DFT results

crystal, space group, functional, result
Zn2CuY2, "C2/m, No. 12", r²SCAN, elastic tensor component C46 5.3 GPa
C18H24CuN2O12, "P-1, No. 2", r2SCAN+rVV10, elastic tensor component C44 7.9 GPa; elastic tensor component C55 9.4 GPa; elastic tensor component C66 20.1 GPa; elastic tensor component C14 -3.7 GPa; elastic tensor component C15 -6.1 GPa; elastic tensor component C16 20.7 GPa
BaCoIrAs2, I-4m2, r²SCAN, elastic tensor component C11 142 GPa; elastic tensor component C12 27.8 GPa; elastic tensor component C13 59.0 GPa; elastic tensor component C33 101 GPa; elastic tensor component C44 35.0 GPa; elastic tensor component C66 30.2 GPa
hohmannite (Fe2O(SO4)2·8H2O), "P-1, No. 2", r2SCAN+U+rVV10, elastic tensor component C44 16.7 GPa; elastic tensor component C55 15.9 GPa; elastic tensor component C66 19.0 GPa; elastic tensor component C14 0.4 GPa; elastic tensor component C15 8.7 GPa; elastic tensor component C16 3.1 GPa
Sn4Ni2La3, "C2/m, No. 12", r²SCAN, elastic tensor component C44 35.8 GPa; elastic tensor component C55 17.2 GPa; elastic tensor component C66 51.4 GPa; elastic tensor component C15 5.6 GPa; elastic tensor component C25 11.7 GPa; elastic tensor component C35 -9.0 GPa
GaRh3Y2Si4, "P-4m2, No. 115", r²SCAN, elastic tensor component C11 207 GPa; elastic tensor component C12 104 GPa; elastic tensor component C13 125 GPa; elastic tensor component C33 231 GPa; elastic tensor component C44 53.6 GPa; elastic tensor component C66 24.2 GPa
C6H3Li2N3O7, P21, r2SCAN+rVV10, elastic tensor component C44 6.5 GPa; elastic tensor component C55 15.7 GPa; elastic tensor component C66 5.5 GPa; elastic tensor component C15 -4.7 GPa; elastic tensor component C25 5.7 GPa; elastic tensor component C35 -6.7 GPa
Y6SiAs2Se3, "C2/m, No. 12", r²SCAN, elastic tensor component C46 -8.2 GPa
podlesnoite (BaCa2C2O6F2), -, r²SCAN, elastic tensor component C11 129 GPa; elastic tensor component C12 35.2 GPa; elastic tensor component C13 59.4 GPa; elastic tensor component C22 86.7 GPa; elastic tensor component C23 39.6 GPa; elastic tensor component C33 130 GPa
MgAu2In, Fm-3m, r²SCAN, elastic tensor component C11 104 GPa; elastic tensor component C12 95.5 GPa; elastic tensor component C44 40.5 GPa
BiSn3Rh4, "Pm, No. 6", r²SCAN, elastic tensor component C44 43.2 GPa; elastic tensor component C55 76.6 GPa; elastic tensor component C66 94.9 GPa; elastic tensor component C15 -1.2 GPa; elastic tensor component C25 -1.4 GPa; elastic tensor component C35 0.1 GPa
PtIrRuTi, "Pmmm, No. 47", r²SCAN, elastic tensor component C44 199 GPa; elastic tensor component C55 213 GPa; elastic tensor component C66 226 GPa
TiTa6Nb5, Immm, r²SCAN, elastic tensor component C11 249 GPa; elastic tensor component C12 153 GPa; elastic tensor component C13 147 GPa; elastic tensor component C22 247 GPa; elastic tensor component C23 148 GPa; elastic tensor component C33 255 GPa
Li3Nb4O12, P1, r²SCAN, elastic tensor component C44 51.1 GPa; elastic tensor component C55 63.1 GPa; elastic tensor component C66 69.5 GPa; elastic tensor component C14 1.3 GPa; elastic tensor component C15 -1.1 GPa; elastic tensor component C16 -10.4 GPa
Al3Y3Si2, "Cmcm, No. 63", r²SCAN, elastic tensor component C44 43.9 GPa; elastic tensor component C55 70.6 GPa; elastic tensor component C66 58.1 GPa
GaInPtCa, "C2/m, No. 12", r²SCAN, elastic tensor component C44 61.2 GPa; elastic tensor component C55 36.7 GPa; elastic tensor component C66 29.5 GPa; elastic tensor component C15 -6.6 GPa; elastic tensor component C25 3.9 GPa; elastic tensor component C35 -6.8 GPa
CuN2O6, "P-1, No. 2", r2SCAN+rVV10, elastic tensor component C11 148 GPa; elastic tensor component C12 22.2 GPa; elastic tensor component C13 20.8 GPa; elastic tensor component C22 71.0 GPa; elastic tensor component C23 14.6 GPa; elastic tensor component C33 46.4 GPa
CaCoSi2O6, C2/c, r2SCAN+U, elastic tensor component C44 70.6 GPa; elastic tensor component C55 50.7 GPa; elastic tensor component C66 66.3 GPa; elastic tensor component C15 21.6 GPa; elastic tensor component C25 14.3 GPa; elastic tensor component C35 25.7 GPa
N2O3, P212121, r2SCAN+rVV10, elastic tensor component C11 16.6 GPa; elastic tensor component C12 7.9 GPa; elastic tensor component C13 8.0 GPa; elastic tensor component C22 18.6 GPa; elastic tensor component C23 5.5 GPa; elastic tensor component C33 15.7 GPa
Bi2Ca2Sr2S, "I4/mmm, No. 139", r2SCAN+rVV10, elastic tensor component C11 95.3 GPa; elastic tensor component C12 9.8 GPa; elastic tensor component C13 13.3 GPa; elastic tensor component C33 89.6 GPa; elastic tensor component C44 19.7 GPa; elastic tensor component C66 22.0 GPa
Sn4Ag2Ca3, "C2/m, No. 12", r²SCAN, elastic tensor component C46 -0.8 GPa
YPdAl2, Cmcm, r²SCAN, elastic tensor component C44 60.5 GPa; elastic tensor component C55 92.5 GPa; elastic tensor component C66 45.0 GPa
PtCuSbSe3, "P212121, No. 19", r²SCAN, elastic tensor component C11 61.1 GPa; elastic tensor component C12 34.3 GPa; elastic tensor component C13 42.6 GPa; elastic tensor component C22 89.6 GPa; elastic tensor component C23 37.4 GPa; elastic tensor component C33 88.2 GPa
Al3AuNb2, "P63/mmc, No. 194", r²SCAN, elastic tensor component C11 303 GPa; elastic tensor component C12 83.7 GPa; elastic tensor component C13 97.1 GPa; elastic tensor component C33 338 GPa; elastic tensor component C44 99.1 GPa
BaNi(PO4)2, C2/m, r2SCAN+U, elastic tensor component C46 -2.4 GPa
Sc6ZrSn, P4/mmm, r²SCAN, elastic tensor component C11 109 GPa; elastic tensor component C12 30.4 GPa; elastic tensor component C13 49.6 GPa; elastic tensor component C33 88.1 GPa; elastic tensor component C44 52.3 GPa; elastic tensor component C66 10.4 GPa
AuCa2Na3O6, "C2/m, No. 12", r²SCAN, elastic tensor component C44 31.7 GPa; elastic tensor component C55 41.5 GPa; elastic tensor component C66 55.2 GPa; elastic tensor component C15 -4.0 GPa; elastic tensor component C25 -3.8 GPa; elastic tensor component C35 -5.4 GPa
BaB2Se4, I4/m, r²SCAN, elastic tensor component C11 48.0 GPa; elastic tensor component C12 21.5 GPa; elastic tensor component C13 3.0 GPa; elastic tensor component C33 94.9 GPa; elastic tensor component C44 1.2 GPa; elastic tensor component C66 18.0 GPa
Ca2Co3Rh2B4, Fmmm, r²SCAN, elastic tensor component C44 106 GPa; elastic tensor component C55 102 GPa; elastic tensor component C66 98.2 GPa
GaBa3S4Br, "Pnma, No. 62", r2SCAN+rVV10, elastic tensor component C44 27.4 GPa; elastic tensor component C55 22.5 GPa; elastic tensor component C66 20.6 GPa
Mn2FeGa, P4/mmm, r²SCAN, elastic tensor component C11 155 GPa; elastic tensor component C12 69.7 GPa; elastic tensor component C13 81.3 GPa; elastic tensor component C33 116 GPa; elastic tensor component C44 109 GPa; elastic tensor component C66 76.1 GPa
C4H12BrP, "P63mc, No. 186", r2SCAN+rVV10, elastic tensor component C11 12.0 GPa; elastic tensor component C12 8.0 GPa; elastic tensor component C13 4.8 GPa; elastic tensor component C33 11.5 GPa; elastic tensor component C44 0.5 GPa